{"formula": "tetragonal MnGaGe", "sg": "P4/nmm, tetragonal", "xc": "MS0", "density of states within about 0.4 eV of the Fermi level [states/eV per atom]": 0.515, "spin polarisation near the Fermi level [%]": -7.34, "largest spin moment on one atom [μB]": 3.099, "lab value": "ordered moment = 1.66 μB (Cu2Sb type, for Mn, M(I) site)"}
{"formula": "trigonal gadolinium trihydride", "sg": "P-3c1, trigonal", "case": "neutral vacant H site (12-fold site), 24-atom cell", "xc": "DFT-r2SCAN", "density of states within about 0.4 eV of the Fermi level [states/eV per atom]": 0.041, "net spin moment of the cell [μB]": 42.99, "largest spin moment on one atom [μB]": 6.860}